Calculated properties

With r²SCAN, we obtain for Lu3ScCS3 (space group Amm2) a ΔHf of -1.87 eV/atom.

With GGA-PBEsol, we obtain for ScTi2N2 (space group Immm) a ΔHf of -1.72 eV/atom.

With r²SCAN, we obtain for Cu2Al4AsPSe4 (space group C222) a ΔHf of -0.73 eV/atom.

With DFT-LDA, we obtain for a 2D sheet of NbMoS4 (space group Pmmn) (1 ML) (remark: doubtful: it includes the strain energy of another functional's geometry) a ΔHf of -1.07 eV/atom.

With MS0, we obtain for La2Pt2Ga3Ge3 (space group C2) (remark: doubtful: it includes the strain energy of another functional's geometry) a ΔHf of -0.92 eV/atom.

With MACE-MPA-0 (machine-learned potential), we obtain for rhodium diarsenide (RhAs2) (space group P2_1/c) a ΔHf of -0.50 eV/atom.

Calculations on Sr2MgSn (space group Fm-3m) with TM (remark: doubtful: it includes the strain energy of another functional's geometry) yield a ΔHf of -0.44 eV/atom.

Calculations on NbS2F2 (space group P-1) with SG4 (remark: doubtful: it includes the strain energy of another functional's geometry) yield a ΔHf of -1.82 eV/atom.

Calculations on KNaNb2O6 (space group P4/mmm) with GGA-PBEsol yield a ΔHf of -2.57 eV/atom.

With GGA-PBEsol, we obtain for CoNiPt2Se8 (space group P1) (remark: doubtful: it includes the strain energy of another functional's geometry) a ΔHf of -0.33 eV/atom.

Calculations on MnAu2Ag (space group I-4m2) with SevenNet-l3i5 (machine-learned potential) yield a ΔHf of -0.03 eV/atom.

Calculations on MgCd4S2Te3 (space group R3m) with GGA-PBEsol yield a ΔHf of -0.54 eV/atom.

With SevenNet-l3i5 (machine-learned potential), we obtain for Cs2ZnCl5 (space group P4/mmm) a ΔHf of -1.41 eV/atom.

Calculations on germanium monosulfide (GeS) (space group P6_3mc) with PET-OMat-S (machine-learned potential) (remark: doubtful: it includes the strain energy of another functional's geometry) yield a ΔHf of -0.21 eV/atom. In experiments on GeS (orthorhombic, Pnma), the formation enthalpy is -69 kJ/mol.

With SevenNet-0 (machine-learned potential), we obtain for β1-potassium hexafluorouranate(IV) a ΔHf of -3.31 eV/atom.

With DFT-LDA, we obtain for Mo4Cr5 (space group I4/mmm) (remark: doubtful: it includes the strain energy of another functional's geometry) a ΔHf of 0.12 eV/atom.